First-principles data

When Sr2ScWO6 (space group P-1) is calculated with r²SCAN+U, the hole mass 14° off the (010) normal is 3.4 mₑ and the hole effective mass at 14° from [101̄] is 4.2 mₑ.
When C₁₆H₂₃N₃O₅ (space group P1) is calculated with r²SCAN+rVV10, the hole effective mass at 3° from the a axis is 4.2 mₑ and the hole mass 9° off the (010) normal is 33 mₑ.
When BaFeO₆Po (space group C2) is calculated with r²SCAN+U, the hole effective mass at 10° from [101̄] is 3.3 mₑ, the hole effective mass at 7° from [101] is 6.3 mₑ and the hole effective mass along the b axis is 8.4 mₑ.
We ran r2SCAN on Ca2NiC4 (space group Ibam) and found that its effective mass of holes in the c direction is 0.28 mₑ, its hole effective mass along the b axis is 7.6 mₑ and its hole mass along the a-axis is 11 mₑ.
When CrFe₄LiO₈ (space group C2/m) is calculated with r²SCAN+U, the hole effective mass along the b axis is 2.9 mₑ, the hole effective mass at 10° from the a* axis is 4.0 mₑ and the hole effective mass at 10° from the c axis is 9.3 mₑ.
We ran r2SCAN on Er₂O₆W (space group P2/c) and found that its hole effective mass at 2° from [101̄] is 3.4 mₑ, its hole effective mass at 25° from [101] is 6.5 mₑ and its hole effective mass along the b axis is 7.0 mₑ.
We ran r2SCAN on O₂SSmY (space group P3m1) and found that its ab-plane hole mass is 0.87 mₑ and its effective mass of holes in the c direction is 4.9 mₑ.
We ran r2SCAN on CuS₃SrY (space group Cmcm) and found that its hole mass along the a-axis is 0.65 mₑ, its effective mass of holes in the c direction is 1.4 mₑ and its hole effective mass along the b axis is 2.5 mₑ.
We ran r2SCAN on NaVIO6 (space group P312) and found that its ab-plane hole mass is 3.5 mₑ and its effective mass of holes in the c direction is 20 mₑ.
When C₁₂H₁₄Cl₂N₂OSZn (space group P1̄) is calculated with r²SCAN+rVV10, the hole effective mass at 17° from [11̄1] is 8.2 mₑ and the hole effective mass at 18° from [101̄] is 15 mₑ.
When ErLiO₈W₂ (space group P2/c) is calculated with r2SCAN, the hole effective mass along the b axis is 2.5 mₑ, the hole effective mass at 10° from [101̄] is 3.0 mₑ and the hole effective mass at 29° from the a* axis is 8.8 mₑ.
We ran r²SCAN+rVV10 on C12H12BBrCdN8 (space group P4/n) and found that its ab-plane hole mass is 32 mₑ and its effective mass of holes in the c direction is 2.8 mₑ.
We ran r2SCAN on AlLiO₈Se₂ (space group C2/m) and found that its hole effective mass along the b axis is 1.2 mₑ, its m* of holes at 19° from the normal to (001) is 3.1 mₑ and its hole effective mass at 19° from the a axis is 15 mₑ.
When C₁₃H₁₈N₄O₃S (space group P1̄) is calculated with r²SCAN+rVV10, the hole effective mass at 8° from [101] is 3.0 mₑ, the hole effective mass at 25° from the a* axis is 13 mₑ and the hole mass 9° off the (010) normal is 24 mₑ.
We ran r2SCAN on As₂Be (space group P2₁/c) and found that its effective mass of holes in the c direction is 0.16 mₑ, its mh* normal to the bc plane is 0.54 mₑ and its hole effective mass along the b axis is 2.6 mₑ.
When O₂Si (space group I4̄) is calculated with r2SCAN, the ab-plane hole mass is 13 mₑ and the effective mass of holes in the c direction is 6.1 mₑ.
We ran r²SCAN+rVV10 on Ra3SrSe4 (space group Cmmm) and found that its hole effective mass along the b axis is 0.80 mₑ, its hole mass along the a-axis is 0.92 mₑ and its effective mass of holes in the c direction is 0.98 mₑ.
We ran r2SCAN on O₁₀PSb₅ (space group P2₁2₁2₁) and found that its hole mass along the a-axis is 9.1 mₑ, its hole effective mass along the b axis is 12 mₑ and its effective mass of holes in the c direction is 17 mₑ.
When Na6Ge2S7 (space group C2/c) is calculated with r2SCAN, the hole effective mass at 17° from [101̄] is 3.2 mₑ, the hole effective mass at 11° from [101] is 8.7 mₑ and the hole effective mass along the b axis is 15 mₑ.
When BaNi(PO4)2 (space group C2/m) is calculated with r²SCAN+U, the hole effective mass along the b axis is 1.9 mₑ and the hole effective mass at 4° from the a axis is 23 mₑ.
We ran r2SCAN on Ag₂BiF₆ (space group C2/m) and found that its hole effective mass at 10° from the c axis is 3.0 mₑ, its hole effective mass at 10° from the a* axis is 4.8 mₑ and its hole effective mass along the b axis is 17 mₑ.
We ran r2SCAN on CsIF2 (space group P63/mmc) and found that its ab-plane hole mass is 3.2 mₑ and its effective mass of holes in the c direction is 21 mₑ.
When Br₅GaLi₄ (space group P3m1) is calculated with r²SCAN+rVV10, the ab-plane hole mass is 4.9 mₑ.
When C₃H₁₄FInN₂O₆P₂ (space group P1̄) is calculated with r²SCAN+rVV10, the hole effective mass at 5° from the a axis is 6.7 mₑ and the hole effective mass at 13° from [011] is 38 mₑ.
When BiBr₆CsHg (space group P312) is calculated with r²SCAN+rVV10, the ab-plane hole mass is 23 mₑ and the effective mass of holes in the c direction is 18 mₑ.
When SrCaOTe (space group P4/nmm) is calculated with r2SCAN, the ab-plane hole mass is 4.0 mₑ and the effective mass of holes in the c direction is 0.29 mₑ.
We ran r²SCAN+rVV10 on C13H12Br2N4OZn (space group P-1) and found that its hole effective mass at 7° from the c axis is 2.5 mₑ, its hole effective mass at 14° from the b axis is 15 mₑ and its hole effective mass at 10° from the a* axis is 34 mₑ.
We ran r²SCAN+U+rVV10 on Br₈Na₆Ti (space group R3̄m) and found that its ab-plane hole mass is 13 mₑ and its effective mass of holes in the c direction is 33 mₑ.
We ran r²SCAN+U on CoCuF₇ (space group Imma) and found that its hole effective mass along the b axis is 3.5 mₑ, its hole mass along the a-axis is 8.4 mₑ and its effective mass of holes in the c direction is 9.9 mₑ.
When O₆SbSrTa (space group P3̄1c) is calculated with r2SCAN, the ab-plane hole mass is 7.0 mₑ and the effective mass of holes in the c direction is 6.9 mₑ.
We ran r²SCAN+U on F₆LiMnNa₂ (space group P2₁/c) and found that its hole effective mass along the b axis is 5.0 mₑ, its hole mass along the a-axis is 6.2 mₑ and its out-of-plane hole effective mass (⊥ ab) is 46 mₑ.
When Cs₂F₅OV (space group I4mm) is calculated with r2SCAN, the ab-plane hole mass is 14 mₑ.